Calculated properties

DFT (PBE) run on AlCsSeI2 (Immm) finished: theoretical electronic band gap = 3.02 eV
DFT (r2SCAN) run on TaCuRb2S4 (Fddd) finished: ρ_calc = 3.97 g/cm^3, energy relative to competing phases = 6 meV atom⁻¹, atomisation energy per atom = 4.42 eV per atom
r2SCAN+U run on MnOHCl (P63mc) finished: E_f = -1.57 eV per atom
r2SCAN+U run on NbFeBr6 (C2/m) (remark: the magnetic order is undecided) finished: magnetic moment per atom = 0.62 μ_B/atom